We ran r2SCAN+D3(BJ) on a sheet of MoSeTe (#160) (4 layers) and found that its cleaving energy is 0.54 J m⁻².